Computed values

1. Ca2LaAlN [P4/mmm], v_Al^{0} defect, 30-atom host supercell, chemical potentials taken from the elemental phases: HSE06 hybrid DFT (remark: doubtful: it includes the strain energy of another functional's geometry) formation energy 0.69 eV
2. ordered Sn0.25Ge0.5Si0.25Se2 [P-4], Sn_i^{0} defect, 48-atom host supercell, chemical potentials taken from the elemental phases: HSE06 hybrid DFT formation energy 0.77 eV
3. TaMnPt2 [P4/mmm], Nb substituting for Ta, 1 in 8: r²SCAN+rVV10 substitution energy 0.02 eV
4. MgYPd2 [P4/mmm]: DFT (PBEsol) elastic Debye temperature 269.4 K
5. AuAl(001) surface [P4/nmm], 5.3 Å thick layer: TASK (remark: doubtful) density of states within about 0.2 eV of the Fermi level 0.249 states/eV per atom
6. La2YNi [P4mm], Pt_Ni defect, sublattice concentration 1/8: DFT (PBEsol) substitution energy -1.64 eV
7. HgTeCl [P-1], two-dimensional structure, layer count 4: HSE06+D3 cleavage energy 0.31 J/m2
8. Hf2PtS4Se2 [P3m1]: r²SCAN+D3(BJ) calculated widest gap near the Fermi level 0.705 eV, calculated gap between filled and empty levels 0.705 eV
9. Y4CuZn2Ga(11-20) surface [R-3m], 4.9 Å thick layer: HSE06 hybrid DFT work function 3.34 eV
10. Ti3Cu2 [I4/mmm], (110) surface, 4.3 Å film: DFT (PBEsol) work function 4.40 eV
11. Cr4BC [I422]: r2SCAN meta-GGA density 7.103 g/cm³, mean distance to the nearest neighbour 2.147 Å, mean distance from B to its 10 nearest neighbours 2.150 Å, mean distance from C to its 10 nearest neighbours 2.150 Å
12. ScInGaN3 [C2], Sc_In^{0} defect (site 1 of 2), 36-atom host supercell, chemical potentials taken from the elemental phases: HSE06 hybrid DFT (remark: doubtful: it includes the strain energy of another functional's geometry) formation energy -4.68 eV